Computed values

Pd2Se3Tl in P-3m1, No. 164, Va_Se^×, Se-rich conditions
functional: r2SCAN meta-GGA
unrelaxed formation energy: 2.14 eV
change of net moment: 0.0 μB

In2Se3 in Imm2, No. 44, self-trapped hole
functional: r²SCAN+rVV10
trapping energy: 0.03 eV
level above valence band: 0.45 eV
distortion energy: 0.42 eV

Ba2Cd2Cu2S5 in C2/m, No. 12, K_Ba, under the most favorable growth conditions for the defect
functional: r²SCAN with HSE06 band edges
remark: further charges may be stable
formation energy with Fermi level in mid gap: -0.05 eV

fcc Ir in Fm-3m, dilute Se solute
functional: r2SCAN meta-GGA
remark: it replaces Ir
heat of solution from its element: 2.77 eV
heat of solution at saturation: 3.40 eV
change of volume: 3.0 Å³ per solute atom
strongest binding with a neighbouring vacancy: 0.80 eV